DFT results

compound; case; method; remark; result
perovskite-phase SrZrO3 with 1 indium and 1 niobium co-substituted for zirconium in every 8 formula units; lowest-energy configuration found, zero stress, space group P-1, pseudocubic axes with a ≤ b ≤ c; LDA; not checked against measurements; "lattice parameter a 4.034 Å; cell length b 4.047 Å; cell parameter along the c axis 4.056 Å; cell volume per formula unit 66.23 Å3; average M–X–M angle between connected octahedra 154.5 deg; maximum angular distortion of the unit cell from 90° 0.6 deg"
a Ge dangling bond (backed by two Ge and one O) near the interface of Al2O3 on Ge(001); 0.9 Å into the Ge from interface 1, the upper (001) face of Ge against Al2O3, total charge -1, reaction: Ge-H + H in a bond of the channel → bare Ge + H2; r²SCAN; "one path at one site in one model; not checked against measurements"; "energy of the transition state relative to the neutral dangling bond alone, H2 in the gas and an electron at the conduction edge of Ge 1.32 eV; energy of the final state relative to the neutral dangling bond alone, H2 in the gas and an electron at the conduction edge of Ge -0.33 eV"
amorphous In-Zn oxide (In:Zn = 1:5); "Zn atom (neighbours O at 1.98, 2.02, 2.02 and 2.49 Å; H at 1.71 Å; nearest metal Zn at 3.12 Å; 1.71 Å from the defect) at interstitial H (charge -1; as H on metal; nearest metals Zn at 1.7 Å, In at 1.9 Å, In at 2.8 Å, Zn at 2.8 Å and Zn at 2.9 Å)"; r²SCAN ΔSCF; "not checked against measurements; a learned potential made the glass; usually not the lowest form at this charge; without the cell's charged background, about 0.2 eV higher per unit of positive charge"; Zn 2p core-level binding energy shift relative to the Zn average in the defect-free film -0.27 eV
tungsten vacancy on the (103)-oriented surface of C11b-structured WSi2 with both Si and W in the terminating layer; surface reconstruction not considered; PBEsol; "not checked against measurements; uses lower magnetic states in which it wasn't relaxed; this ideal face wouldn't be stable in equilibrium; may not be converged with the cell's size"; 300 °C effective formation energy referred to the bulk crystal at stoichiometry -0.64 eV
slab of Al0.25Ga0.75N with Si3N4-covered polar faces; "Ga atom (bonded to 3 N at 1.95 to 1.97 Å; 1.7 Å from the defect's centre; 0.6 Å into the Al0.25Ga0.75N from the interface at the metal face (0001) of Al0.25Ga0.75N) at an N vacancy (charge +1; 1.2 Å into the amorphous Si3N4 from the interface at the metal face (0001) of Al0.25Ga0.75N) in a stack"; r²SCAN ΔSCF on HSE06 geometries; "atoms' shifts narrowly missed their lab check; one small model of the interface"; EB(Ga 2p, with defect) − EB(Ga 2p, same atom without defect) 0.68 eV
ZnO; V_O-In_Zn, spin magnetic moments of 0 and 1 μB in charge states +3 and +2, respectively, metastable in charge state +3; DD-r²SCAN; "one charge is never the lowest (negative U); the pair isn't bound at some charges"; "mass-weighted displacement ΔQ between charge states +3 and +2 8.32 amu^½ Å; maximum ionic displacement between the +3 and +2 charge states 0.70 Å"
adsorbed SiIN(CH3)2 on the Mo–Si-terminated t-MoSi2(110) surface (t = tetragonal); -; rev-vdW-DF2; "an adsorbate has partly split; some starts fell apart, so it may be short-lived"; Si–I bond length in the adsorbate 3.12 Å
oxygen vacancy (V_O) in the vicinity of the HfO2/Si(001) interface; 1.0 Å into the amorphous HfO2 from interface 2, the lower (001) face of Si against HfO2, total charge 0, reaction: the O vacancy + H2 → 2 H on its cations; HISS + transition-state theory with a kT/h prefactor; "one path at one site in one model; the H2 is bound to the site; may include a change elsewhere in the stack; not checked against measurements"; "log10 of the reverse-reaction rate per second with zero-point vibrational energy correction, 125 °C -5.3; log10 of the reverse-reaction rate per second with zero-point vibrational energy correction, 400 °C 2.4"